bare (0001) face of ruthenium, dicarbonyl(cyclopentadienyl)cobalt adsorbed, cell footprint 1.01 nm² / optB88-vdW//r²SCAN+rVV10 (remark: not checked against measurements) / energy of molecular adsorption, with negative values meaning bound -3.14 eV